First-principles data

compound	symmetry	system	theory	remark	result
ordinary bond between two As atoms in the near-interface region of Al2O3 on (001)-oriented, As-terminated GaAs	-	1.0 Å into the GaAs from interface 1, the upper As-terminated (001) face of GaAs against Al2O3, at a site bonded to 1 As + 2 Ga	TASK	one site in one model; shallow levels aren't counted	q(E_F = E_VBM), GaAs 0.00 e; charge state with the lowest formation energy for E_F at the CBM of GaAs -1 e
deposition of one formula unit of solid MoSi2 from one MoOCl4(g) and 7 SiHCl3(g), releasing 4 SiCl4(g), SiCl3OH(g) and 6 HCl(g)	-	-	ωB97M(2) with measured sublimation enthalpies and rev-vdW-DF2's formation energy of the solid	the same calculation in ωB97M-V missed its lab check	Δ_rH(298 K) -1.38 eV
substitutional Co on Al sites at the RuAl(110)/TaN(0001) interface (WC-type TaN, Ta-terminated)	-	one solute atom per 1.51 nm², matched at 6:10 surface cells, rotated by 24.7°, TaN strained by 1.6% and -0.5%	RPBE	the same calculation in r2SCAN missed its lab check; an idealized interface, with no sites tried inside the TaN; the conductor would break within itself first	solute-induced change in the work of separation per solute atom in the Rice-Wang model, solute on the TaN side after fracture (negative = embrittling) 1.51 eV
Si dangling bond (backed by three O) with added S near the interface of SiO2 on Si0.75Ge0.25(110) strained to Si	-	4.3 Å into the amorphous SiO2 from interface 2	r²SCAN	one site in one model; a lower electronic state wasn't relaxed; the site was built around H, so may be tight; a lower structure may be missing; not checked against measurements	binding energy of S relative to a free S atom (positive if bound), charge state -1 before and after binding 4.95 eV
monoclinic HfO2	P21/c	Nb on Hf's site next to Si on Hf's site, net spin 1 μB at charge 0 and 2 μB at charge -1, in a metastable form at charge 0	DD-r²SCAN	such values missed their lab check	vertical emission energy for radiative electron capture at charge state 0 0.96 eV; vertical absorption energy for exciting an electron from the defect at charge -1 to the conduction band 2.84 eV
gas-phase dissociation PtF(acac)⁻ → PtF⁻ + acac	-	acac: acetylacetonato	ωB97M-V//ωB97X-D3(BJ)	not checked against measurements	ΔE_diss(0 K) 3.44 eV
a-InGaZnO4 (low density, 5.24 g/cc)	-	O atom (bonded to 1 In and 2 Ga; 2.74 Å from the defect) at an O vacancy with one H 2.4 Å away (charge -1; as H on metal; the missing O was bonded to 1 Ga and 2 Zn; the metals nearest to the vacant site are Zn at 1.5 Å, Ga at 1.6 Å, Zn at 1.6 Å, Zn at 3.5 Å and Ga at 3.6 Å)	r²SCAN	not checked against measurements; a learned potential made the glass; metals trap two of the electrons, and in HSE06 such forms are almost never as stable as charge +1; without the cell's charged background, about 0.2 eV higher per unit of positive charge; with the core hole its sign may differ	initial-state O 1s binding energy relative to the average for oxygen in the defect-free film -0.78 eV; O 1s BE shift (initial state only, same atom, defective minus pristine) -0.20 eV
amorphous multicomponent oxide with In, Ga and Zn cations in a mole ratio of 2:3:1	-	In atom (bonded to 6 O; 2.61 Å from the defect) at interstitial H (charge +1; as a hydroxyl; nearest metals Ga at 2.3 Å, In at 2.6 Å, In at 2.7 Å, In at 2.9 Å and In at 2.9 Å)	r²SCAN	not checked against measurements; a learned potential made the glass; without the cell's charged background, about 0.2 eV higher per unit of positive charge; with the core hole its sign may differ	initial-state In 1s binding energy relative to the average for indium in the defect-free film 0.08 eV; In 1s BE shift (initial state only, same atom, defective minus pristine) -0.09 eV
clean (110) facet of GaAs	-	etch step (*As)2(*AsF)GaF → the surface without it + GaF(g) (GaF leaving; once the site has reacted with 1 F2), 1.35 nm² cell	r²SCAN+rVV10	not checked against measurements; it's only for a move to another site	reaction energy to the adsorbed products, before desorption 1.55 eV
Al(C2H5)2F* → Al(C2H5)F* + C2H5* on Al/Ru-terminated RuAl(110)	-	-	RPBE//rev-vdW-DF2	-	transition-state energy relative to the adsorbed reactant 0.01 eV; transition-state energy relative to the gas-phase reactant -0.63 eV
6L MoS2 stack with AbA BcB CaC BcB CaC BcB stacking	-	sites lettered from the bottom, anions in capitals	rev-vdW-DF2	not checked against measurements	site-averaged electrostatic potential difference φ_2 − φ_1 (layers indexed bottom to top) -53.1 mV; site-averaged electrostatic potential difference φ_3 − φ_2 (layers indexed bottom to top) -61.6 mV; site-averaged electrostatic potential difference φ_4 − φ_3 (layers indexed bottom to top) 60.5 mV; site-averaged electrostatic potential difference φ_5 − φ_4 (layers indexed bottom to top) -60.6 mV; site-averaged electrostatic potential difference φ_6 − φ_5 (layers indexed bottom to top) 51.4 mV
amorphous Ga-Zn oxide (Ga:Zn = 1:1)	-	O atom (bonded to 4 Zn; 3.21 Å from the defect) at interstitial H (charge -1; as a hydroxyl; nearest metals Zn at 2.5 Å, Zn at 2.6 Å, Zn at 3.0 Å, Ga at 3.0 Å and Zn at 3.2 Å)	r²SCAN	such values missed their lab check; a learned potential made the glass; metals trap two of the electrons	C_Q(¹⁷O) -1.89 MHz; asymmetry parameter of the nuclear quadrupole interaction 0.26
hexagonal La2O3	P-3m1	Ge on La's site next to Ge on La's site, charge +1, spin 1/2, about C1 symmetry, nucleus: La with 7 O at 2.34 to 2.76 Å, 3.44 Å from the atom with the most spin, mean of 2 alike	r²SCAN on HSE06 geometries	this charge is never the stable one; the isotropic part lacks core polarization	isotropic part of the ¹³⁹La hyperfine tensor 18.6 MHz; b(¹³⁹La) (A∥ = a_iso + 2b) 2.04 MHz
polar Pca2₁ Hf0.5Zr0.5O2 containing Mg on 6.25% of cation sites together with compensating O-site vacancies on 3.12% of O sites	-	(111) film at 0% biaxial strain, one quasi-random Hf15Zr15Mg2O62 cell, uniform polarization reversal through the tetragonal structure	r²SCAN	not checked against measurements; the tetragonal structure is distorted	polarization reversal barrier 34.2 meV per formula unit; energy of the polarization-reversed state with respect to the starting state, for a fixed dopant arrangement 5.5 meV per formula unit; switched charge density along c divided by two (P_s) 44.4 μC/cm²
zero-bias MIM junction of FE HfO2(001) (Pca2_1) with Mo(110) on both sides	-	8 cation planes thick, bcc Mo strained to fit the film, abrupt single-domain model, polarization counted from cubic fluorite, with 1 O added for each outermost cation at its top interface, polarized away from the top interface	RPBE on r²SCAN+rVV10 geometries	the same calculation in HSE06 missed its lab check	conduction-band offset from the electrode Fermi level (P away from the interface) 2.12 eV; n-type Schottky barrier with polarisation pointing towards the interface 2.15 eV; hole injection barrier at the electrode from which the polarization points away 2.43 eV; p-type Schottky barrier with polarisation pointing towards the interface 2.40 eV
O-vacancy–2H complex near the interface of a SiO2 overlayer on the polar GaN faces	-	1.4 Å into the amorphous SiO2 from interface 2, the N face, (000-1), of GaN against SiO2	HSE06	one site in one model; includes a wider rearrangement of the stack; this method missed its lab check	(+2/0) charge transition level above the VBM of GaN 2.44 eV
tetragonal titanium aluminide	P4/mmm, No. 123	isolated 1.85 nm thick (111) slab, indices of the four-atom cell, 8 atomic layers, 300 K, current along [1-10], by projection on atomic spheres	r²SCAN	a lower magnetic state may have been missed; magnetic here, unlike the bulk, perhaps spuriously; functionals differ widely on its moments	G_layer/G_total (ballistic, layer 1 from the top, Al/Ti) 10.6 %; G_layer/G_total (ballistic, layer 2 from the top, Al/Ti) 14.7 %; G_layer/G_total (ballistic, layer 3 from the top, Al/Ti) 10.4 %; G_layer/G_total (ballistic, layer 4 from the top, Al/Ti) 14.3 %
low-cristobalite SiO2(101) with 4.9 F per nm²	-	ligand transfer F* + Al(CH3)2(OCH3) → OCH3* + AlF(CH3)2, which hands OCH3 to a top Si atom (originally bonded to 3 O and 1 F), 1.63 nm² cell	r²SCAN+rVV10	-	bond distance of the new O–Si bond in the final state 1.60 Å
amorphous In-Zn oxide (In:Zn = 1:2)	-	O atom (bonded to 2 In and 1 Zn at 1.93 to 2.12 Å), defect-free, quenched sample 7	r²SCAN	such values missed their lab check; a learned potential made the glass; the sign means little, as η is near 1	C_Q(¹⁷O) 5.19 MHz; asymmetry parameter of the nuclear quadrupole interaction 0.95
a-Al2O3-coated a-InGaZnO4	-	O atom (bonded to 1 Ga at 1.81 Å, 1 Zn at 1.91 Å and 1 In at 2.21 Å; 5.6 Å from the defect's centre; 1.7 Å into the amorphous InGaZnO4 from the interface) at an O vacancy with added 2 H (charge +4; 1.9 Å into the amorphous InGaZnO4 from the interface) in a stack	r²SCAN ΔSCF on HSE06 geometries	atoms' shifts narrowly missed their lab check; one small model of the interface; includes a wider rearrangement of the stack; atoms move off their sites; the passivant doesn't stay bonded at the defect	O 1s CLS vs. the same atom with the defect absent 1.01 eV
reaction Al(CH3CH(CH2)CH3)2(CH3O)* → Al(CH3CH(CH2)CH3)(CH3O)* + CH3CH(CH2)CH3* on Al-terminated D023-ZrAl3(110)	-	-	rev-vdW-DF2	this method missed its lab check; no saddle, as the path falls straight to the products; the top lies below the separated reactants or products	maximum energy along the proposed reaction path, relative to the adsorbed reactant -0.05 eV; E_a,app along the proposed path (gas-phase reactant as reference) -2.25 eV
polar Pca2₁ Hf0.5Zr0.5O2 containing Er on 6.25% of cation sites together with compensating O-site vacancies on 1.56% of O sites	-	(001) film at 0% biaxial strain, one quasi-random Hf15Zr15Er2O63 cell, uniform polarization reversal through the tetragonal structure	r²SCAN+rVV10	not checked against measurements	polarization reversal barrier 47.3 meV per formula unit; energy of the polarization-reversed state with respect to the starting state, for a fixed dopant arrangement 14.6 meV per formula unit; switched charge density along c divided by two (P_s) 48.9 μC/cm²
hafnon (hafnium orthosilicate)	-	substitutional Sc impurity at the Hf site (Sc_Hf), charge +1, spin 1, about C1 symmetry, nucleus: O with 1 Si at 1.71 Å, 1 Sc at 2.29 Å and 1 Hf at 2.40 Å, with the most spin	r²SCAN on HSE06 geometries	a lower, rearranged state exists; in a test radical the isotropic part was over 25% off the all-electron value	Fermi contact hyperfine coupling a_iso of ¹⁷O -33.5 MHz; A_dip(¹⁷O) (A∥ = A_iso + 2A_dip) -43.4 MHz
a regular Si-O bond near the interface of HfO2 on Si(001)	-	0.1 Å into the Si from interface 2, the lower (001) face of Si against HfO2, total charge 0, reaction: Si-O + H2 → Si-H + H-O	HSE06 + transition-state theory with a kT/h prefactor	one path at one site in one model; not checked against measurements	log10 of the ZPE-corrected forward rate constant in s⁻¹ at 125 °C -17.2; log10 of the ZPE-corrected forward rate constant in s⁻¹ at 400 °C -4.7